DFT results

trigonal Ag<sub>2</sub>GeNi (P3m1), P = 5 GPa | vdW-DF2 | calculated band-gap energy 0.0 eV
rhombohedral Hf<sub>4</sub>Si<sub>5</sub>W (R-3m) | r²SCAN | calculated band-gap energy 0.0 eV